DFT results

## Ga$_2$AlBP$_4$ in #160
AK13 results
remark: doubtful
average high-frequency dielectric constant: 8.192
orientationally averaged refractive index in the long-wavelength limit: 2.862

## Li$_2$MgCl$_4$ in #65
GGA-PBEsol results
average high-frequency dielectric constant: 2.955
orientationally averaged refractive index in the long-wavelength limit: 1.719

## ZnV$_2$O$_6$ in #5, +5.4% shear strain between [010] and [001]
EV93 results
average high-frequency dielectric constant: 4.411
orientationally averaged refractive index in the long-wavelength limit: 2.100

## ordered Pb$_2$ZnS$_{1.5}$Se$_{1.5}$ in #156
GGA-PBEsol results
average high-frequency dielectric constant: 8.460
orientationally averaged refractive index in the long-wavelength limit: 2.909

## K$_2$OsO$_2$BrCl$_3$ in #42
LDA results
average high-frequency dielectric constant: 3.620
orientationally averaged refractive index in the long-wavelength limit: 1.903

## Zn$_2$SnSe$_4$ in #82, at 1.5 GPa
GGA-PBEsol results
remark: doubtful
average high-frequency dielectric constant: 9.199
orientationally averaged refractive index in the long-wavelength limit: 3.033

## ordered Sr$_2$OI$_{0.5}$Br$_{1.5}$ in #8
GGA-PBEsol results
average high-frequency dielectric constant: 3.676
orientationally averaged refractive index in the long-wavelength limit: 1.917

## KNaZrCl$_6$ in #82
r²SCAN+D3(BJ)-ATM results
average high-frequency dielectric constant: 2.928
orientationally averaged refractive index in the long-wavelength limit: 1.711
birefringence Δn (n$_e$ − n$_o$): -0.006